Within PBEsol, Au2AgNiIn2 (P-4m2) is found to have a lowest optical phonon frequency at Γ (imaginary shown as negative) of 56.03 cm-1.

Within PET-OMat-S+D3(BJ) (machine-learned potential), HgZn2S3 (R3m) is found to have a lowest optical phonon frequency at Γ (imaginary shown as negative) of 35.03 cm-1, a mean phonon thermal conductivity κ_ph at a temperature of 300 K of 2.330 W m-1 K-1, a lattice thermal conductivity perpendicular to the c axis at 300 K of 2.897 W m-1 K-1, a κ_ph ∥ c at 300 K of 1.195 W m-1 K-1 and an average κ_L at 300 K (isotopically pure) of 2.401 W m-1 K-1.

Within r2SCAN, ZrSi2CGe2 (Imm2) (-3% biaxial strain in the (100) plane) is found to have a lowest optical phonon frequency at Γ (imaginary shown as negative) of 47.64 cm-1.

As₃GaIn₃Sb (R3m, No. 160) was studied in PET-OMat-S (machine-learned potential), where its lowest optical phonon frequency at Γ (imaginary shown as negative) equals 33.62 cm-1, its mean phonon thermal conductivity κ_ph at a temperature of 300 K equals 14.63 W m-1 K-1, its lattice thermal conductivity perpendicular to the c axis at 300 K equals 15.45 W m-1 K-1, its κ_ph ∥ c at 300 K equals 12.98 W m-1 K-1 and its average κ_L at 300 K (isotopically pure) equals 14.69 W m-1 K-1.

Within LDA, Ag₂CaIn (Fm-3m, No. 225) (P = 1.5 GPa) is found to have a lowest optical phonon frequency at Γ (imaginary shown as negative) of 83.19 cm-1.

Al₄AsSb₃ (R-3m, No. 166) (P = 3 GPa) was studied in PBEsol, where its lowest optical phonon frequency at Γ (imaginary shown as negative) equals 65.88 cm-1.

Within PBEsol, D022 TaAl3 (I4/mmm) (-1% biaxial strain in the (001) plane) is found to have a lowest optical phonon frequency at Γ (imaginary shown as negative) of 163.7 cm-1.

Within HISS, GaPtZn₂ (P4/mmm, No. 123) is found to have a lowest optical phonon frequency at Γ (imaginary shown as negative) of 92.48 cm-1.

SSb₂SeTe (P2₁/m, No. 11) (biaxially strained by +3% in the (010) plane) was studied in r²SCAN+D3(BJ), where its lowest optical phonon frequency at Γ (imaginary shown as negative) equals 31.36 cm-1.

Within r2SCAN, K₃SbTe₃ (R3m, No. 160) is found to have a lowest optical phonon frequency at Γ (imaginary shown as negative) of 45.44 cm-1.

Within r²SCAN+D3(BJ)-ATM, Ba₂O₆SrW (Fm-3m, No. 225) (in the Ba₂SrSeO₆ lattice) is found to have a lowest optical phonon frequency at Γ (imaginary shown as negative) of -161.6 cm-1, an orientationally averaged electronic relative permittivity ε_r,∞ of 4.194, a n_∞ (orientational average) of 2.048 and a signed birefringence (n_ε − n_ω) of 0.000.

Within HSE06, AsBiK₂Li₄ (Pmm2, No. 25) is found to have a lowest optical phonon frequency at Γ (imaginary shown as negative) of 59.61 cm-1.

HfN₂Sc₂ (R-3m, No. 166) was studied in rVV10, where its lowest optical phonon frequency at Γ (imaginary shown as negative) equals 151.3 cm-1.

Zr3FeRh2 (P4/mmm) was studied in r2SCAN, where its lowest optical phonon frequency at Γ (imaginary shown as negative) equals 69.88 cm-1.

Within r2SCAN, Ni₂Ti (Fd-3m, No. 227) is found to have a lowest optical phonon frequency at Γ (imaginary shown as negative) of -31.25 cm-1.

MoPdTi₄ (P4/mmm, No. 123) was studied in EAM (force field), where its lowest optical phonon frequency at Γ (imaginary shown as negative) equals 103.6 cm-1.